Simulation summary

We ran HSE on orthorhombic CoGe$_{2}$Lu [Cmcm] (r2SCAN-relaxed structure, a < c < b) and found that its ρ₀λ product along a (constant mean free path approximation) is 11.5 ×10⁻¹⁶ Ω m², its ρ₀λ product along b (constant mean free path approximation) is 39.4 ×10⁻¹⁶ Ω m², its product of bulk resistivity and electron mean free path for current along c, with constant mean free path is 8.91 ×10⁻¹⁶ Ω m² and its ρ$_{0λ}$ from the directionally averaged conductivity in the constant-mean-free-path approximation is 13.4 ×10⁻¹⁶ Ω m².